DFT results

r²SCAN run on ordered ZnS0.5Se0.5 (Cm), +1% uniaxial strain along [100] finished: average electron effective mass = 0.16 m_0
optPBE-vdW run on Ag1 Bi1 Ca2 Te4 (P2/m) (remark: doubtful) finished: average electron effective mass = 0.20 m_0
PBEsol run on layered perovskite strontium pyroniobate (Cmc21), -2.4% uniaxial strain along [001], other dimensions held finished: average electron effective mass = 0.85 m_0
r2SCAN+rVV10 run on C18H15IF3NO (P1) (remark: doubtful) finished: average electron effective mass = 2.28 m_0